Simulation summary

With PET-OMat-S (machine-learned potential), we obtain for Cr3Si-type PtNb<sub>3</sub> ((110) plane strained biaxially by -2%) an energy relative to the unstrained cell of 14.80 meV/atom and a mean in-plane stress, positive in tension of -6.998 GPa.
Calculations on HgCu<sub>2</sub>SiO<sub>4</sub> (space group Pmn2<sub>1</sub>, no. 31) (uniaxial strain ∥ [010]: -1.5%) with optB88-vdW yield an energy relative to the unstrained cell of 0.482 meV/atom and a uniaxial stress, positive in tension of -0.778 GPa.
Calculations on FePd<sub>2</sub>Ni (space group P4/mmm, no. 123) ((001) plane strained biaxially by +2%) with EAM (force field) yield an energy relative to the unstrained cell of 2.968 meV/atom and a mean in-plane stress, positive in tension of 1.548 GPa.
With PET-OMat-S (machine-learned potential), we obtain for InPd<sub>3</sub>Ag<sub>3</sub>Sb (space group Imm2, no. 44) ((010) plane strained biaxially by -1.2%) an energy relative to the unstrained cell of 2.659 meV/atom and a mean in-plane stress, positive in tension of -2.017 GPa.
Calculations on RhCs<sub>3</sub>F<sub>6</sub> (space group C2/m, no. 12) (uniaxial strain ∥ [010]: -1%) with PBEsol yield an energy relative to the unstrained cell of 0.185 meV/atom and a uniaxial stress, positive in tension of -0.224 GPa.
With r2SCAN, we obtain for Sr<sub>6</sub>AsP<sub>2</sub>At<sub>3</sub> (space group C2/m, no. 12) (uniaxial [100] strain of +2%, laterally clamped) an energy relative to the unstrained cell of 2.536 meV/atom and a uniaxial stress, positive in tension of 1.173 GPa.
With r2SCAN, we obtain for antifluorite potassium hexachlorostannate ((001) plane strained biaxially by +2%) an energy relative to the unstrained cell of 1.149 meV/atom and a mean in-plane stress, positive in tension of 0.404 GPa.
With TM, we obtain for Mg2ZnAs2 (space group Ibam) (+1.5% uniaxial strain along [001]) an energy relative to the unstrained cell of 0.708 meV/atom and a uniaxial stress, positive in tension of 0.840 GPa.
With r2SCAN, we obtain for chalcopyrite AgGaS2 (space group I-42d) (+3% uniaxial strain along [100], other dimensions held) an energy relative to the unstrained cell of 5.033 meV/atom and a uniaxial stress, positive in tension of 2.589 GPa.
Calculations on GaTlF<sub>6</sub> (space group R-3, no. 148) ((0001) plane strained biaxially by +1.5%) with PET-OMAD-S+D3(BJ) (machine-learned potential) yield an energy relative to the unstrained cell of 0.608 meV/atom and a mean in-plane stress, positive in tension of 0.468 GPa.
Calculations on LaY3Hf4O14 (space group R-3m) (-1% biaxial strain in the (0001) plane) with PET-MAD-S 1.6+D3(BJ) (machine-learned potential) yield an energy relative to the unstrained cell of 3.076 meV/atom and a mean in-plane stress, positive in tension of -3.797 GPa.
With PBEsol, we obtain for 21R-silicon carbide (space group R3m, no. 160) (uniaxial strain ∥ [1-100]: -1%) an energy relative to the unstrained cell of 1.528 meV/atom and a uniaxial stress, positive in tension of -4.674 GPa.
With r2SCAN, we obtain for CuInSn2O6 (space group R3) (+2% uniaxial strain along [11-20]) an energy relative to the unstrained cell of 2.938 meV/atom and a uniaxial stress, positive in tension of 3.952 GPa.
Calculations on Co<sub>3</sub>RuGeSi<sub>3</sub> (space group R3, no. 146) ((0001) plane strained biaxially by -3%) with PET-OMat-S (machine-learned potential) yield an energy relative to the unstrained cell of 24.48 meV/atom and a mean in-plane stress, positive in tension of -11.40 GPa.
With r2SCAN, we obtain for La3AsS3 (space group P21/m) (+1.6% uniaxial strain along [001]) an energy relative to the unstrained cell of 1.694 meV/atom and a uniaxial stress, positive in tension of 1.155 GPa.
Calculations on Hg<sub>5</sub>MgTe<sub>6</sub> (space group P3m1, no. 156) (uniaxial strain ∥ [11-20]: +0.5%) with PBEsol+D3(BJ) yield an energy relative to the unstrained cell of 0.129 meV/atom and a uniaxial stress, positive in tension of 0.233 GPa.